Computed values

## amorphous InGaZnO4 of low density (5.24 g/cm³), Ga atom (bonded to 5 O at 1.86 to 2.09 Å), defect-free, quenched sample 3
HSE06 on r²SCAN geometries results
remark: such values missed their lab check; a learned potential made the glass
quadrupole coupling C_Q of ⁷¹Ga: -10.6 MHz

## amorphous 2:1:2 indium-gallium-zinc oxide, Ga atom (bonded to 4 O; 3.46 Å from the defect) at interstitial H (charge +1; as a hydroxyl; nearest metals Ga at 2.3 Å, Zn at 2.4 Å, Ga at 2.5 Å, Ga at 2.9 Å and In at 3.3 Å)
HSE06 on r²SCAN geometries results
remark: such values missed their lab check; a learned potential made the glass; includes a lasting rearrangement of the glass
quadrupole coupling C_Q of ⁷¹Ga: -10.5 MHz